Calculated properties

| Crystal | System | Theory | Remark | Stable defect charge from VBM to CBM of amorphous InGaZnO<sub>4</sub> [e] |
|---|---|---|---|---|
| H_i near the a-HfO<sub>2</sub>/a-InGaZnO<sub>4</sub> interface | on the a-InGaZnO<sub>4</sub> side, 5.4 Å from interface 2, bonds to O: 1 at charge +1, 1 at charge -1 | TASK | one site in one model; shallow levels aren't counted; its depth differs with its charge | 1 |
| missing O atom with 2 F atoms added, near the boundary of amorphous SiO<sub>2</sub> on amorphous InGaZnO<sub>4</sub> | 2.2 Å from interface 1 on the amorphous InGaZnO<sub>4</sub> side | HSE06 | one site in one model; shallow levels aren't counted | 0.00 |
| V_O + F near the interface of a-Al<sub>2</sub>O<sub>3</sub> on a-InGaZnO<sub>4</sub> | 0.7 Å from interface 2 on the amorphous InGaZnO<sub>4</sub> side | r2SCAN | one site in one model; shallow levels aren't counted | 1 |